Simulation summary

crystal & symmetry & case & theory & remark & result \\
\hline
rutile germanium oxide & - & (Al_Ge + N_O) complex & hybrid DFT (HSE06) & Al_Ge–N_O(+4) may not be converged; shallow levels aren't counted & upper limit of the stable charge-state range 4 e \\
orthorhombic Na2PtSe2 & Cmc21, orthorhombic & Fe_Pt, in the growth that favours it most & r²SCAN with HSE06 band edges & - & formation energy (EF = Eg/2) 0.82 eV \\
chalcopyrite copper aluminium diselenide(102) & - & terminated by CuAlSe2 over CuAlSe2, from the bulk band edges & DFT (r2SCAN) & - & VBM depth below vacuum 5.3 eV \\
Cd4TeSe3 & P-43m & Te on Se's site, in the growth that favours it most & r²SCAN+rVV10 with HSE06 band edges & - & defect formation energy of the +2 charge state for EF at the valence band edge 0.64 eV; defect formation energy of the +1 charge state for EF at the valence band edge 0.43 eV; defect formation energy of the 0 charge state for EF at the valence band edge 0.03 eV \\